When a neutral missing aluminum atom (site 2 of 3) in GaAl5P6 in #146 (48-atom cell, chemical potentials of the pure elements) is calculated with LDA (remark: doubtful: it includes the strain energy of another functional's geometry), the energy of formation is 5.40 eV.
We ran MACE-MPA-0 (machine-learned potential) on a neutral missing indium atom (site 2 of 5) in In5Ga2P6As in #1 (28-atom cell, chemical potentials of the pure elements) and found that its energy of formation is 2.76 eV.
We ran MACE-MPA-0 (machine-learned potential) on a neutral missing bismuth atom in EuBi2O4Br in #123 (32-atom cell, chemical potentials of the pure elements) and found that its energy of formation is 5.28 eV.
When a neutral Al vacancy (site 3 of 5) in InAl7N8 in Cm (32-atom cell, from the pure elements) is calculated with AM05 (remark: doubtful: it includes the strain energy of another functional's geometry), the energy of formation is 9.13 eV.
When a neutral Pt-on-Nb antisite in Nb2PtNi in P4/mmm (32-atom cell, from the pure elements) is calculated with HSE06 (remark: doubtful: it includes the strain energy of another functional's geometry), the energy of formation is -0.13 eV.
We ran WC on a neutral missing lanthanum atom in La3Pt2In3 in #189 (24-atom cell, chemical potentials of the pure elements) (remark: doubtful: it includes the strain energy of another functional's geometry) and found that its energy of formation is 3.57 eV.
When a neutral missing oxygen atom (6-fold site) in Ba3Er2O5Cl2 in #139 (24-atom cell, chemical potentials of the pure elements) is calculated with SevenNet-l3i5 (machine-learned potential), the energy of formation is 6.65 eV.
We ran HSE06 on a neutral missing strontium atom in SrZnSi in #194 (24-atom cell, chemical potentials of the pure elements) (remark: doubtful: it includes the strain energy of another functional's geometry) and found that its energy of formation is 3.67 eV.